Simulation summary

## Al in place of Ru at the Σ = 7 (321) symmetric tilt grain boundary (tilt axis [-111]) in CsCl-type RuAl, one antisite atom per 1.00 nm²
PBEsol results
remark: not checked against measurements
segregation energy from a substitutional site in bulk RuAl (negative if bound) (most stable site): -0.65 eV